DFT results

TiHf5NiPt (Pmm2, No. 25) | HSE06 | computed energy gap: 0.00 eV
Bi2SiN2O2 (P-3m1) | LDA | computed energy gap: 0.74 eV
Li2RhGa (F-43m, No. 216), -2.4% biaxial strain in the (001) plane | HSE12s | computed energy gap: 0.00 eV
HfZr2Pd4As4 (Pm, No. 6) | HSE06 | computed energy gap: 0.00 eV